{"compound": "PrB2C2", "space_group": "P4/mbm", "method": "r2SCAN+rVV10, from the Fermi surface", "average unscreened plasma frequency [eV]": 5.19}
{"compound": "NaTaNbSe4", "space_group": "P3m1", "method": "r2SCAN, from the Fermi surface", "average unscreened plasma frequency [eV]": 2.32}
{"compound": "Ta2TlS4", "space_group": "R-3m", "method": "r2SCAN+rVV10, from the Fermi surface", "average unscreened plasma frequency [eV]": 3.43}
{"compound": "Co2YGe2", "space_group": "I4/mmm", "method": "r2SCAN, from the Fermi surface", "average unscreened plasma frequency [eV]": 3.91}
{"compound": "Be8Ni4Zr", "space_group": "I4/mmm", "method": "PBE, from the Fermi surface", "average unscreened plasma frequency [eV]": 4.76}
{"compound": "GaIn2Pt2Pd", "space_group": "Cmmm", "method": "r2SCAN+rVV10, from the Fermi surface", "average unscreened plasma frequency [eV]": 5.75}
{"compound": "LaRh3Ga2", "space_group": "P6/mmm", "method": "PBE, from the Fermi surface", "average unscreened plasma frequency [eV]": 5.06}
{"compound": "Bi2Rh6Cs3As4", "space_group": "I4mm", "method": "r2SCAN, from the Fermi surface", "average unscreened plasma frequency [eV]": 3.03}